Within r2SCAN, Rh2YSi2 (space group I4/mmm) is found to have an Y c-axis RMS displacement at 298 K of 0.073 angstrom, a √⟨u_⊥c²⟩ of Y at 298 K of 0.072 angstrom, a Rh c-axis RMS displacement at 298 K of 0.066 angstrom, a √⟨u_⊥c²⟩ of Rh at 298 K of 0.055 angstrom, a Si c-axis RMS displacement at 298 K of 0.066 angstrom and a √⟨u_⊥c²⟩ of Si at 298 K of 0.065 angstrom. Within r2SCAN, V2YGdO8 (space group I-4m2) is found to have a Gd c-axis RMS displacement at 298 K of 0.064 angstrom, a √⟨u_⊥c²⟩ of Gd at 298 K of 0.071 angstrom, an Y c-axis RMS displacement at 298 K of 0.066 angstrom, a √⟨u_⊥c²⟩ of Y at 298 K of 0.073 angstrom, a V c-axis RMS displacement at 298 K of 0.060 angstrom and a √⟨u_⊥c²⟩ of V at 298 K of 0.071 angstrom. Sc4Se5S (space group C2/m) was studied in r2SCAN, where its u_rms(S) along a at 298 K equals 0.087 angstrom, its root-mean-square displacement of sulfur atoms along b at 298 K equals 0.085 angstrom and its S c-axis RMS displacement at 298 K equals 0.089 angstrom. CuBi2KS4 (space group Cmc21) was studied in r2SCAN, where its u_rms(K) along a at 298 K equals 0.133 angstrom, its root-mean-square displacement of potassium atoms along b at 298 K equals 0.142 angstrom, its K c-axis RMS displacement at 298 K equals 0.180 angstrom, its u_rms(Bi) along a at 298 K equals 0.109 angstrom, its root-mean-square displacement of bismuth atoms along b at 298 K equals 0.122 angstrom and its Bi c-axis RMS displacement at 298 K equals 0.122 angstrom. Within r2SCAN, CaFe2O4-type In2SrO4 is found to have a u_rms(Sr) along a at 298 K of 0.074 angstrom, a root-mean-square displacement of strontium atoms along b at 298 K of 0.069 angstrom, a Sr c-axis RMS displacement at 298 K of 0.077 angstrom, a u_rms(In) along a at 298 K of 0.066 angstrom, a root-mean-square displacement of indium atoms along b at 298 K of 0.061 angstrom and an In c-axis RMS displacement at 298 K of 0.062 angstrom. Within r2SCAN, KGdMo2O8 (space group P-1) is found to have a u_rms(K) along a at 298 K of 0.143 angstrom, a root-mean-square displacement of potassium atoms along b at 298 K of 0.117 angstrom, a K c-axis RMS displacement at 298 K of 0.117 angstrom, a u_rms(Gd) along a at 298 K of 0.081 angstrom, a root-mean-square displacement of gadolinium atoms along b at 298 K of 0.080 angstrom and a Gd c-axis RMS displacement at 298 K of 0.090 angstrom. Ce2BaO4 (space group Pnma) was studied in r²SCAN+U, where its u_rms(Ba) along a at 298 K equals 0.089 angstrom, its root-mean-square displacement of barium atoms along b at 298 K equals 0.091 angstrom, its Ba c-axis RMS displacement at 298 K equals 0.091 angstrom, its u_rms(Ce) along a at 298 K equals 0.079 angstrom, its root-mean-square displacement of cerium atoms along b at 298 K equals 0.068 angstrom and its Ce c-axis RMS displacement at 298 K equals 0.075 angstrom. Within r²SCAN+U, MnGe2F6 (space group P21/c) is found to have a u_rms(Mn) along a at 298 K of 0.148 angstrom, a root-mean-square displacement of manganese atoms along b at 298 K of 0.170 angstrom, a Mn c-axis RMS displacement at 298 K of 0.119 angstrom, a u_rms(Ge) along a at 298 K of 0.174 angstrom, a root-mean-square displacement of germanium atoms along b at 298 K of 0.175 angstrom and a Ge c-axis RMS displacement at 298 K of 0.146 angstrom. Within r2SCAN, WMg3N4 (space group Pmn21) is found to have a u_rms(Mg) along a at 298 K of 0.073 angstrom, a root-mean-square displacement of magnesium atoms along b at 298 K of 0.073 angstrom, a Mg c-axis RMS displacement at 298 K of 0.083 angstrom, a u_rms(W) along a at 298 K of 0.054 angstrom, a root-mean-square displacement of tungsten atoms along b at 298 K of 0.054 angstrom and a W c-axis RMS displacement at 298 K of 0.061 angstrom. Y2CeK3Se6 (space group C2/m) was studied in r²SCAN+rVV10, where its u_rms(Y) along a at 298 K equals 0.089 angstrom, its root-mean-square displacement of yttrium atoms along b at 298 K equals 0.089 angstrom, its Y c-axis RMS displacement at 298 K equals 0.102 angstrom, its u_rms(Se) along a at 298 K equals 0.097 angstrom, its root-mean-square displacement of selenium atoms along b at 298 K equals 0.097 angstrom and its Se c-axis RMS displacement at 298 K equals 0.099 angstrom. Within r2SCAN, CrNb4S8 (space group P63/mmc) is found to have a Cr c-axis RMS displacement at 298 K of 0.062 angstrom, a √⟨u_⊥c²⟩ of Cr at 298 K of 0.071 angstrom, a Nb c-axis RMS displacement at 298 K of 0.065 angstrom, a √⟨u_⊥c²⟩ of Nb at 298 K of 0.059 angstrom, a S c-axis RMS displacement at 298 K of 0.071 angstrom and a √⟨u_⊥c²⟩ of S at 298 K of 0.070 angstrom. Within r2SCAN, Ce2CN4 (space group P-3m1) is found to have a Ce c-axis RMS displacement at 298 K of 0.067 angstrom, a √⟨u_⊥c²⟩ of Ce at 298 K of 0.070 angstrom, a C c-axis RMS displacement at 298 K of 0.080 angstrom, a √⟨u_⊥c²⟩ of C at 298 K of 0.096 angstrom, a N c-axis RMS displacement at 298 K of 0.084 angstrom and a √⟨u_⊥c²⟩ of N at 298 K of 0.103 angstrom. Within r2SCAN, MgGaAlS4 (space group I-4) is found to have a S c-axis RMS displacement at 298 K of 0.108 angstrom and a √⟨u_⊥c²⟩ of S at 298 K of 0.102 angstrom. SrCoAs2O7 (space group P21/c) was studied in r²SCAN+U, where its u_rms(Sr) along a at 298 K equals 0.083 angstrom, its root-mean-square displacement of strontium atoms along b at 298 K equals 0.095 angstrom, its Sr c-axis RMS displacement at 298 K equals 0.096 angstrom, its u_rms(Co) along a at 298 K equals 0.088 angstrom, its root-mean-square displacement of cobalt atoms along b at 298 K equals 0.083 angstrom and its Co c-axis RMS displacement at 298 K equals 0.083 angstrom. Within r2SCAN, AlNa3H6 (space group P21/c) is found to have a u_rms(Na) along a at 298 K of 0.144 angstrom, a root-mean-square displacement of sodium atoms along b at 298 K of 0.140 angstrom, a Na c-axis RMS displacement at 298 K of 0.150 angstrom, a u_rms(Al) along a at 298 K of 0.101 angstrom, a root-mean-square displacement of aluminum atoms along b at 298 K of 0.101 angstrom and an Al c-axis RMS displacement at 298 K of 0.100 angstrom. Within r2SCAN, MgZrN2 (space group R-3m) is found to have a Mg c-axis RMS displacement at 298 K of 0.067 angstrom, a √⟨u_⊥c²⟩ of Mg at 298 K of 0.078 angstrom, a Zr c-axis RMS displacement at 298 K of 0.064 angstrom, a √⟨u_⊥c²⟩ of Zr at 298 K of 0.052 angstrom, a N c-axis RMS displacement at 298 K of 0.063 angstrom and a √⟨u_⊥c²⟩ of N at 298 K of 0.062 angstrom.